Within r²SCAN, YScMg (space group P4/nmm, No. 129) is found to have a per-atom electron population of the occupied Y(4d) states of 2.4, a normalized first moment of the occupied Y 4d projected density of states about E_F of -0.98 eV, a per-atom electron population of the occupied Sc(3d) states of 1.7 and a normalized first moment of the occupied Sc 3d projected density of states about E_F of -0.82 eV.

Within r²SCAN, CuAl2S4 (space group I-42m) is found to have a per-atom electron population of the occupied Cu(3d) states of 9.5, a normalized first moment of the occupied Cu 3d projected density of states about E_F of -2.11 eV, a per-atom electron population of the occupied Al(3p) states of 1.6, a per-atom electron population of the occupied S(3p) states of 4.7 and a normalized first moment of the occupied S 3p projected density of states about E_F of -2.88 eV.

K2Sn2O3 (space group I213) was studied in r²SCAN, where its per-atom electron population of the occupied O(2p) states equals 5.1 and its DOS-weighted average of E − E_VBM over occupied O 2p states equals -3.68 eV.

Within r²SCAN, Sc3CBi (space group Cmmm, No. 65) is found to have a per-atom electron population of the occupied Bi(6p) states of 3.9 and a normalized first moment of the occupied Bi 6p projected density of states about E_F of -3.48 eV.

Within r2SCAN+rVV10, C10H8Au2Br6N2 (space group C2/c, No. 15) is found to have a per-atom electron population of the occupied N(2p) states of 3.4, a DOS-weighted average of E − E_VBM over occupied N 2p states of -5.49 eV, a per-atom electron population of the occupied H(1s) states of 0.7, a DOS-weighted average of E − E_VBM over occupied H 1s states of -5.96 eV, a per-atom electron population of the occupied Au(5d) states of 9.1 and a DOS-weighted average of E − E_VBM over occupied Au 5d states of -3.94 eV.

Within r2SCAN+rVV10, C10H14O4Pd (space group P21/c, No. 14) is found to have a per-atom electron population of the occupied Pd(4d) states of 8.6, a DOS-weighted average of E − E_VBM over occupied Pd 4d states of -1.74 eV, a per-atom electron population of the occupied H(1s) states of 0.6, a DOS-weighted average of E − E_VBM over occupied H 1s states of -5.48 eV, a per-atom electron population of the occupied C(2p) states of 2.7 and a DOS-weighted average of E − E_VBM over occupied C 2p states of -5.37 eV.

C14H32B2CoO18 (space group P-1, No. 2) was studied in r2SCAN+rVV10, where its per-atom electron population of the occupied C(2p) states equals 2.6, its DOS-weighted average of E − E_VBM over occupied C 2p states equals -5.52 eV, its per-atom electron population of the occupied O(2p) states equals 4.9 and its DOS-weighted average of E − E_VBM over occupied O 2p states equals -5.57 eV.

LaAmBr4 (space group C2/c, No. 15) was studied in r2SCAN+rVV10, where its per-atom electron population of the occupied Am(5f) states equals 7.0, its DOS-weighted average of E − E_VBM over occupied Am 5f states equals -1.41 eV, its per-atom electron population of the occupied Br(4p) states equals 5.3 and its DOS-weighted average of E − E_VBM over occupied Br 4p states equals -5.87 eV.

C26H18N6PtS4 (space group P-1) was studied in r2SCAN+rVV10, where its per-atom electron population of the occupied Pt(5d) states equals 8.6, its DOS-weighted average of E − E_VBM over occupied Pt 5d states equals -3.16 eV, its per-atom electron population of the occupied C(2p) states equals 2.5, its DOS-weighted average of E − E_VBM over occupied C 2p states equals -6.27 eV, its per-atom electron population of the occupied N(2p) states equals 3.2 and its DOS-weighted average of E − E_VBM over occupied N 2p states equals -5.29 eV.

Within r2SCAN+rVV10, NaAgAu2Br6 (space group P1) is found to have a per-atom electron population of the occupied Ag(4d) states of 9.8, a DOS-weighted average of E − E_VBM over occupied Ag 4d states of -3.16 eV, a per-atom electron population of the occupied Au(5d) states of 9.5, a DOS-weighted average of E − E_VBM over occupied Au 5d states of -3.70 eV, a per-atom electron population of the occupied Br(4p) states of 5.4 and a DOS-weighted average of E − E_VBM over occupied Br 4p states of -2.86 eV.

Within r²SCAN, Pd6CuTe (space group C2/m) is found to have a per-atom electron population of the occupied Pd(4d) states of 9.4, a normalized first moment of the occupied Pd 4d projected density of states about E_F of -2.65 eV, a per-atom electron population of the occupied Cu(3d) states of 9.8, a normalized first moment of the occupied Cu 3d projected density of states about E_F of -1.93 eV, a per-atom electron population of the occupied Te(5s) states of 1.7 and a normalized first moment of the occupied Te 5s projected density of states about E_F of -12.64 eV.

C2H9N5O7 (space group P-1, No. 2) was studied in r2SCAN+rVV10, where its per-atom electron population of the occupied N(2p) states equals 2.8 and its DOS-weighted average of E − E_VBM over occupied N 2p states equals -7.44 eV.